At the level of a mean-field microkinetic model on RPBE//rev-vdW-DF2 (worse than guessing on published processes), thermal ALD of Rh on Rh(100) using CpRh(butadiene) followed by O₂ and then H₂ (doses: 10 Pa for 2 s then 100 Pa for 10 s then 100 Pa for 10 s, with 5 s purges) (remark: this model missed its lab check; the precursor already loosens a ligand as it lands; the model has no sink for the precursor's carbon, so any that stays limits growth; no sign that the precursor is stable; saturation is unsure, as dense layers rebuild the surface; near this end, the outcome rests on a by-product's vapour pressure, which is very unsure; near this end, etching may be this functional's error) shows an upper bound of the ALD temperature window, 50–400 °C scan of 375 °C.